Simulation summary

Compound; Symmetry; System; Functional; Remark; Result
cassiterite (stannic oxide); -; Ti(Sn) defect, charge 0; r2SCAN; such values missed their lab check; "mean O 1s BE shift vs. defect-free bulk in the initial-state approximation (3 atoms 2.0 Å from the defect centre, lower-valued of 2 groups at this distance) -0.09 eV; mean O 1s BE shift vs. defect-free bulk in the initial-state approximation (3 atoms 2.0 Å from the defect centre, higher-valued of 2 groups at this distance) -0.05 eV; initial-state EB(defective) − EB(pristine) for O 1s, averaged over 4 atoms 3.6 Å from the defect center -0.04 eV; initial-state EB(defective) − EB(pristine) for O 1s, averaged over 4 atoms 3.8 Å from the defect center 0.07 eV"
rhombohedral Zr3O; R32, rhombohedral; r2SCAN structure; PBEsol; -; vF (Fermi-surface average) 2.35 ×10⁵ m/s
an interstitial N2 molecule in amorphous In2O3; -; at a site beside a void where it rests at charge 0 as an N2 molecule, with N bonded to no metal, and N bonded to no metal, Fermi level at the conduction band minimum, against N2 gas; r2SCAN; "a learned potential made the glass; not checked against measurements; without dispersion; one site in one model"; formation energy in charge state 0 1.10 eV
cubic gallium antimonide (GaSb); F-43m, cubic; Be_Ga at the ISF on the (111) plane, charge -1; r2SCAN; -; "beryllium Bader net charge at the nearest site to the fault plane 1.47 e; nearest-neighbour distance of Be at the site closest to the fault plane 2.485 angstrom; QTAIM charge of Be at a site remote from the fault 1.47 e; nearest-neighbor distance of Be far from the fault 2.483 angstrom"
silicon (Si); -; S(Si) defect, charge +1, 1 unpaired electron, no free-carrier scattering, 1e20 defects/cm³; HSE06 (partly with r²SCAN force constants) + T-matrix and Boltzmann transport; "the same calculation in r2SCAN missed its lab check on dopants that give free carriers; leaves out scattering by the defect's spin or reorientation; from a small supercell, whose images affect the defect strongly"; "average phonon-defect scattering rate at 1 THz due to the mass difference only 0.00052 ns⁻¹; average phonon-defect scattering rate at 1.5 THz due to the mass difference only 0.0029 ns⁻¹; average phonon-defect scattering rate at 2 THz due to the mass difference only 0.010 ns⁻¹; average phonon-defect scattering rate at 3 THz due to the mass difference only 0.087 ns⁻¹; average phonon-defect scattering rate at 4 THz due to the mass difference only 0.63 ns⁻¹; average phonon-defect scattering rate at 6 THz due to the mass difference only 0.98 ns⁻¹"
amorphous In-Ga-Zn oxide (In:Ga:Zn = 10:1:1); -; "Zn atom (bonded to 4 O; 2.52 Å from the defect) at interstitial H (charge -1; as a hydroxyl; nearest metals Zn at 2.5 Å, In at 2.6 Å, In at 2.6 Å, In at 3.0 Å and In at 3.3 Å)"; LAK on r²SCAN geometries; "such values missed their lab check; a learned potential made the glass; it may ionize in a larger cell; metals trap two of the electrons, and in HSE06 such forms are almost never as stable as charge +1"; ⁶⁷Zn quadrupolar coupling constant C_Q 36.1 MHz
O-transfer step from adsorbed CH2CH(CH2)O to the Ir(211) surface, CH2CH(CH2)O* → CH2CHCH2* + O*; -; -; harmonic transition-state theory on RPBE//rev-vdW-DF2; -; "log10 of the forward rate constant in s⁻¹ at 200 °C 5.2; log10 of the forward rate constant in s⁻¹ at 300 °C 6.6; log10 of the forward rate constant in s⁻¹ at 400 °C 7.7; lg(k_rev/s⁻¹) at 300 °C, site-normalised, unit coverages -8.4"
wurtzite AlN co-doped with Mg (8.33% of cation sites) and Hf (8.33% of cation sites); -; (0001) film at +3% biaxial strain, one quasi-random Al40Mg4Hf4N48 cell, single domain; r²SCAN+rVV10; this method missed its lab check; piezoelectric strain coefficient d33,f of a clamped thin film, normal to the film plane 12.97 pm/V
wurtzite GaN; P63mc; interstitial N, net spin 1 μB at charge +2 and 2 μB at charge +1; r²SCAN + one-dimensional multiphonon theory with HSE06 coupling; "one charge would lose its carrier to a band; such values missed their lab check badly, and real capture can be far faster"; hole-capture cross section of the +1 charge state at room temperature, direct multiphonon process 1.7e-22 cm²
a-InGaZnO (In:Ga:Zn = 1:1:2); -; "In atom (neighbours O at 2.14, 2.14, 2.14, 2.16, 2.21 and 2.28 Å; nearest metal Zn at 3.03 Å; 5.08 Å from the defect) at an O vacancy (charge +1; the missing O was bonded to 1 In and 2 Ga; nearest metals Ga at 1.8 Å, In at 2.3 Å, Ga at 3.0 Å, Zn at 3.1 Å and Ga at 3.4 Å)"; LAK on r²SCAN geometries; "a learned potential made the glass; it may ionize in a larger cell; this form is never the stable one in HSE06"; "s contribution to the local spin moment in the PAW sphere 0.004 electrons; p contribution to the atom's net spin in its projector augmented-wave (PAW) sphere 0.001 electrons; d spin density integrated over the atom's PAW sphere 0.000 electrons"
IrAl; Pm-3m; Cl trapped at a vacancy of Al, Cl next to 8 Ir and 6 Al; r2SCAN; the real crystal is probably full of vacancies, unlike this ideal one; "smallest ħω of the three localized Cl modes in a rigid host lattice 26 meV; Cl vibrational energy ħω (middle of three modes, frozen host lattice) 26 meV; vibrational quantum hν of Cl in a rigid host (stiffest of three modes) 26 meV"
low-density amorphous structure of InGaZnO4 at 5.24 grams per cubic centimetre; -; Ga atom (bonded to 5 O at 1.88 to 1.97 Å), defect-free, quenched sample 8; r2SCAN; "such values missed their lab check; a learned potential made the glass"; "⁷¹Ga C_Q 9.6 MHz; asymmetry ηQ of the quadrupole coupling tensor 0.60"
SiBCN (amorphous, 8 at% H, model formula Si28B24N54C8H10); -; reaction Si-N + HF → Si-F + H-N of one molecule with one Si-N bond, at one 1.8 Å bond picked for a low transition state, with the attacked Si bonded to 3 N and 1 C, and the leaving N to 3 Si at angles of 100° and 107° to the bond; rev-vdW-DF2 on r²SCAN+rVV10 geometries; "the same calculation in r2SCAN+rVV10 missed its lab check on reaction energies; the glass is a bond-switching model; this glass's gap and easiest reactions may be those of defects; the attacked bond doesn't fully break"; reaction energy relative to the gas-phase molecule and the pristine glass (negative = exothermic) -0.85 eV
the reaction CHNH* → HCN* + H* on Ni(111); -; -; RPBE//rev-vdW-DF2; not checked against measurements; reaction energy E_rxn, non-interacting separate adsorbates -0.14 eV
Heusler Ga2IrLi; -; -; r2SCAN; not checked against measurements; "PDOS_Ga-p(EF)/ΣPDOS(EF) 50 %; Ga d-orbital share of the PDOS at EF 1 %"
W at the symmetric Σ11 (113)[1-10] tilt GB in face-centered cubic Rh; -; substituting for Rh, 2.78 solute atoms per nm²; PBEsol + Landauer transport; "the same calculation in r2SCAN missed its lab check on pure metals' clean boundaries; the solute hardly binds there; the solute's site lies off the boundary plane; may not be converged"; "ΔRA relative to the clean boundary 0.116 fΩ m²; specific resistance 0.318 fΩ m²; average probability of electron reflection 42.7 %; G/A (Landauer) 1.344 ×10¹⁵ S/m²"
CH2 adsorbed on Si-terminated NiSi2(111); -; -; RPBE//rev-vdW-DF2; the same calculation in rev-vdW-DF2 missed its lab check; E_form using CH4 gas and H2 gas as references 1.46 eV
AlMe3 adsorbed on AlN(0001), with three F for every four top Al atoms; -; coverage 1.00 per nm², intact; rev-vdW-DF2//r²SCAN+rVV10; "not checked against measurements; the slab has an unscreened polarization field; counts from the monomer, though the vapour can be largely dimers; a bond of the surface opens"; adsorption energy (negative if bound) -2.86 eV
2H-WS2 (P63/mmc) with Nb on 3.12% of the W sites (5.7×10²⁰ cm⁻³); -; bulk layered crystal, periodic array of neutral dopants, at the undoped r2SCAN+rVV10 lattice, no spin-orbit coupling; HSE06 on r²SCAN+rVV10 geometries; this method missed its lab check; "Drude effective mass for an equal density of holes in the rigid bands of the undoped host 0.715 m_e; unscreened intraband plasma energy ħω_p of the dopant-free host with the Fermi level rigidly shifted to the same hole density 1.05 eV"
gaseous TaOBr⁻; -; doublet, anion of: bromooxotantalum; ωB97X-D3(BJ); -; "Ta–O distance 1.730 angstrom; Ta–Br distance 2.556 angstrom; Br–Ta–O valence angle 128 °"
LaAlO3 perovskite; -; stress-free, space group Imma, pseudocubic axes a ≤ b ≤ c; LDA; not checked against measurements; "⟨B–X–B⟩ angle (B = octahedral cation, X = bridging anion) 169.4 °; maximum lattice angle deviation from 90° 0.2 °"
the reaction CH3NC(CH3)NCH2* → CH3CNCH3* + CH2N* on Al/Sc-terminated Al3Sc(111); -; -; r²SCAN+rVV10//rev-vdW-DF2; the same calculation in rev-vdW-DF2 missed its lab check; "forward barrier Ea,fwd, referenced to the adsorbed reactant 0.91 eV; apparent activation barrier, referenced to the gas-phase reactant -2.42 eV"
surface of dried amorphous SiO2, with exposed Si atoms under strain and 1.4 free OH per square nanometre; -; "Hf atom (in Cl3Hf; bonded to 3 Cl, and to O of the surface) of the adsorbed product of the step O-H* + HfCl4 → O-HfCl3* + HCl, coverage 0.69 per nm²"; HSE06 ΔSCF on r²SCAN+rVV10 geometries; "its lab check passed, but had no case like this; one small patch, and a learned potential made the glass; the surface is metastable, as it has a lower form; its calibration, in a metal, may not carry over; the product may have lower forms; less sure for a transition metal in a compound"; Hf 4f7/2 binding energy (referenced to the vacuum level of the adsorbate-free surface, calibrated to one measured line) 23.38 eV
[Zn(C2H3N3)2(H2O)4]2+ cation in aqueous media; -; "octahedral, singlet, ligand bound by 2 ring N, protonated at ring N ×2; ligand, in any protonation state: 1,2,4-triazole"; B3LYP-D4/C-PCM with 12 explicit outer waters; -; "avg. d(Zn–N_ring) 2.148 angstrom; mean bond length ⟨Zn–Ow⟩ 2.147 angstrom; number of hydrogen bonds donated to outer-sphere water molecules 7; number of hydrogen bonds accepted from outer-sphere water molecules 3"
Co at the (10-13)[1-210] symmetric tilt grain boundary in hcp Ru; -; substituting for Ru 2.3 Å from the boundary plane, one solute atom per 0.67 nm²; r2SCAN; this method missed its lab check; dopant or impurity segregation energy, bulk Ru substitutional site as zero (negative if trapped) -0.05 eV
Al(CH3CH(CH3)O)(N(CH3)2) adsorbed on Al-terminated γ-TiAl(110); -; -; rev-vdW-DF2; -; "C-O bond length of the adsorbed species 1.45 angstrom; Al-N bond length of the adsorbed species 1.94 angstrom; C-N bond length of the adsorbed species 1.48 angstrom"
fcc copper(111) / fcc aluminum(111); -; listed from the bottom up, matched at 9:7 surface cells, strained by up to 0.7%, each crystal's close-packed rows turned from the last one's by 19°; r²SCAN + Landauer transport; "this method missed its lab check; an idealized interface"; "specific resistance 0.381 fΩ m²; mean electron reflectivity seen from the lower Cu 24.7 %; mean probability of electron backscattering into the upper Al for incidence from that side 39.0 %; G/A (Landauer) 0.8365 ×10¹⁵ S/m²"
amorphous In-Ga-Zn oxide (In:Ga:Zn = 3:2:1); -; "O atom (bonded to 1 In, 1 Ga and 1 Zn; to 2 In, 1 Ga and 1 Zn without the defect; 2.04 Å from the defect) at an O vacancy (charge +2; the missing O was bonded to 3 In and 1 Ga; nearest metals Ga at 2.1 Å, In at 2.3 Å, In at 2.4 Å, In at 2.8 Å and Zn at 2.9 Å)"; r2SCAN; "not checked against measurements; a learned potential made the glass; includes a lasting rearrangement of the glass; without the cell's charged background, about 0.2 eV higher per unit of positive charge; with the core hole its sign may differ"; "ΔEB(O 1s, initial state) with respect to the pristine-film O average -0.31 eV; initial-state chemical shift of the O 1s XPS binding energy from the same atom's defect-free value 0.07 eV"
Si-doped monoclinic (P21/c) HfO2 with 6.25% of the cation sites substituted, the dopants filling adjacent cation planes in turn, normal to the polar phase's c axis; -; stress-free, Hf30Si2O64 cell; r²SCAN+rVV10; not checked against measurements; "pseudocubic short-axis length 5.077 angstrom; intermediate axis length of the pseudocubic unit cell 5.104 angstrom; longest pseudocubic lattice constant 5.322 angstrom"
gas-phase dissociation SeMe(SH)⁺ → Se(SH) + CH3⁺; -; -; ωB97M-V//ωB97X-D3(BJ); not checked against measurements; energy of dissociation at 0 K 3.87 eV
a-InGaZnO (In:Ga:Zn = 2:3:1); -; "O atom (neighbours Ga at 1.85 Å (which has 4 O), Ga at 1.91 Å (4 O), In at 2.29 Å (5 O); 1.82 Å from the defect) at an O vacancy (charge +2; the missing O was bonded to 1 In, 2 Ga and 1 Zn; nearest metals Ga at 1.9 Å, Ga at 2.2 Å, Zn at 2.3 Å, In at 2.7 Å and Ga at 3.0 Å)"; r2SCAN; "not checked against measurements; a learned potential made the glass; without the cell's charged background, about 0.2 eV higher per unit of positive charge; with the core hole its sign may differ"; "ΔEB(O 1s, initial state) with respect to the pristine-film O average 0.85 eV; initial-state chemical shift of the O 1s XPS binding energy from the same atom's defect-free value 1.11 eV"
charge-compensated La/Al co-doped polar orthorhombic ZrO2 (Pca2_1) with La on 3.12% and Al on 3.12% of cation sites and vacancies on 1.56% of O sites; -; stress-free, one quasi-random Zr30LaAlO63 cell; LDA; not checked against measurements; "arithmetic mean of the Voigt and Reuss bulk moduli 193 GPa; arithmetic mean of the Voigt and Reuss shear moduli 100 GPa"